DFT results

With HSE06, we obtain for orthorhombic Sb2Se3 (space group Pnma) a computed direct gap E<sub>g</sub>^dir of 1.50 eV. Experimentally, Sb2Se3 (Pnma) has a smallest direct gap of 1.22 eV.
With HSE06, we obtain for Cs2In2(Te4O10)(TeO3)2 (space group P-1) (on the r2SCAN structure) a computed direct gap E<sub>g</sub>^dir of 4.42 eV.
Calculations on tetragonal CaWO<sub>4</sub> with revPBE yield a computed direct gap E<sub>g</sub>^dir of 4.17 eV.
Calculations on Mg4Nb2O9 (space group P-3c1) with PBE0 yield a computed direct gap E<sub>g</sub>^dir of 6.14 eV.